Computed values

When a two-dimensional (2D) nanosheet of monoclinic Ge2Sb4SeTe7 [No. 8] (1 layer) is calculated with rev-vdW-DF2, the cleavage energy is 0.4 J/m^2.
We ran PBE+D3(BJ) on a two-dimensional (2D) nanosheet of rhombohedral Bi2Se3 (2 layers) and found that its cleavage energy is 0.4 J/m^2.
When a two-dimensional (2D) nanosheet of monoclinic PdNb2O3S3 [No. 8] (1 layer) is calculated with PBE+D3(BJ), the cleavage energy is 0.4 J/m^2.
When a two-dimensional (2D) nanosheet of rhombohedral BiSbSe2Te [No. 160] (2 layers) is calculated with PET-OMat-S+D3(BJ) (machine-learned potential), the cleavage energy is 0.4 J/m^2.
When a two-dimensional (2D) nanosheet of monoclinic BiSb3Se2Te4 [No. 8] (1 layer) is calculated with PBE+D3(BJ), the cleavage energy is 0.4 J/m^2.
We ran CHGNet 0.3.0+D3(BJ) (machine-learned potential) on a two-dimensional (2D) nanosheet of alpha-ZrNI [No. 59] (2 layers) and found that its cleavage energy is 0.3 J/m^2.
When a two-dimensional (2D) nanosheet of rhombohedral BiI3 (1 layer) is calculated with PBE+D3(BJ), the cleavage energy is 0.2 J/m^2.
We ran r2SCAN+rVV10 on a two-dimensional (2D) nanosheet of 3R-MoSe2 (1 layer) and found that its cleavage energy is 0.4 J/m^2.
We ran PBE+D3(BJ) on a sheet of Bi2InSbTe6 [Pm] (1 layer) and found that its cleavage energy is 0.5 J/m^2.
When a two-dimensional (2D) nanosheet of trigonal HfSSe [No. 156] (1 layer) is calculated with DFT (LDA), the cleavage energy is 0.2 J/m^2.
We ran PBE+D3(BJ) on a two-dimensional (2D) nanosheet of monoclinic Bi3SbSeTe5 [No. 8] (1 layer) and found that its cleavage energy is 0.4 J/m^2.
We ran PBE+D3(BJ) on a two-dimensional (2D) nanosheet of trigonal ZrTe2 [No. 164] (4 layers) and found that its cleavage energy is 0.6 J/m^2.
We ran PBE+D3(BJ) on a two-dimensional (2D) nanosheet of trigonal TiSSe [No. 156] (1 layer) and found that its cleavage energy is 0.5 J/m^2.
We ran PET-MAD-S 1.6+D3(BJ) (machine-learned potential) on a two-dimensional (2D) nanosheet of CdI2-type SnSe2 (5 layers) and found that its cleavage energy is 0.3 J/m^2.
We ran PET-OMat-S+D3(BJ) (machine-learned potential) on a two-dimensional (2D) nanosheet of monoclinic In6Se5S [No. 8] (1 layer) and found that its cleavage energy is 0.3 J/m^2.
When a two-dimensional (2D) nanosheet of trigonal InGaSeTe [No. 156] (1 layer) is calculated with MACE-MPA-0+D3(BJ) (machine-learned potential), the cleavage energy is 0.4 J/m^2.
When a two-dimensional (2D) nanosheet of tetragonal ZnSn3O4 [No. 107] (2 layers) is calculated with r2SCAN+D3(BJ), the cleavage energy is 0.5 J/m^2.
When a sheet of WMoSe4 [Pmma] (1 layer) is calculated with SevenNet-0+D3(BJ) (machine-learned potential), the cleavage energy is 0.6 J/m^2.
We ran PBE+D3(BJ) on a sheet of Al2SeS [P3m1] (1 layer) and found that its cleavage energy is 0.3 J/m^2.
When a two-dimensional (2D) nanosheet of monoclinic TiSn3S7Se [No. 8] (1 layer) is calculated with PET-OMat-S+D3(BJ) (machine-learned potential), the cleavage energy is 0.3 J/m^2.
When a sheet of orthorhombic Sb2Se3 [Pnma] (2 layers) is calculated with rVV10, the cleavage energy is 0.5 J/m^2.
We ran rev-vdW-DF2 on a two-dimensional (2D) nanosheet of monoclinic Ge4SSeTe2 [No. 11] (1 layer) and found that its cleavage energy is 0.5 J/m^2.
We ran rev-vdW-DF2 on a two-dimensional (2D) nanosheet of monoclinic SnGeSeTe [No. 6] (1 layer) (remark: doubtful) and found that its cleavage energy is 0.5 J/m^2.
We ran MACE-MPA-0+D3(BJ) (machine-learned potential) on a two-dimensional (2D) nanosheet of rhombohedral WSSe [No. 160] (1 layer) and found that its cleavage energy is 0.5 J/m^2.